First-principles data

| formula | case | method | remark | result |
|---|---|---|---|---|
| ferroelectric orthorhombic hafnium oxide | nitrogen dopant on an oxygen site paired with the hydrogen interstitial, charge +1, spin 1/2, on the O site with 3 Hf at a mean 2.10 Å, about C1 symmetry, nucleus: N with 1 H at 1.02 Å and 3 Hf at 2.13 to 2.49 Å, part of the defect and with the most spin | PBEsol on HSE06 geometries | this charge is never the stable one; the electron may be partly the host's own; the sign means little, as η is near 1 | quadrupole coupling eQVzz/h of ¹⁴N -3.71 MHz |
| HfO$_{2}$-on-SiO$_{2}$ double layer on Si(110) | Si dangling bond (backed by three Si, a centre of the Pb family) with added H near the interface, 0.6 Å deep in Si, interface 4, bottom Si(110)/SiO$_{2}$ interface | hybrid DFT (HSE06) | one site in one model; shallow levels aren't counted; a lower structure may be missing | stable charge across the gap of Si 0.00 e |
| bare, unpassivated (100) TiN | C atom (bonded to H and 2 C; one of 3 alike) of intact adsorbed MgCp2, adsorption density 0.86 nm⁻² | r2SCAN ΔSCF on r2SCAN+rVV10 geometries | not checked against measurements; partly dissociated, with a bond stretched by over 18% | core-level C 1s binding-energy shift (relative to C bonded to H, 2 C and Mg in gaseous MgCp2, after adding the adsorbate-free surface's work function) -2.46 eV; initial-state part of the C 1s shift (relative to C bonded to H, 2 C and Mg in gaseous MgCp2, after adding the adsorbate-free surface's work function) -0.12 eV; final-state (screening) part of the C 1s shift (relative to C bonded to H, 2 C and Mg in gaseous MgCp2, after adding the adsorbate-free surface's work function) -2.34 eV |
| the reaction 2 Ni(iPr-dad)2(g) + SiCl4(g) → Ni2Si(s) + 2 iPr-dad(g) + 6 C2H4(g) + 4 HCN(g) + 4 HCl(g) | iPr-dad: 1,4-diisopropyl-1,4-diazabutadiene | optB88-vdW//rev-vdW-DF2 | this method missed its lab check, putting depositions too far uphill | electronic reaction energy 13.50 eV; reaction free energy with each gas at 1 bar (200 °C) 1.81 eV; reaction free energy with each gas at 1 bar (300 °C) -0.34 eV; reaction free energy with each gas at 1 bar (400 °C) -2.48 eV |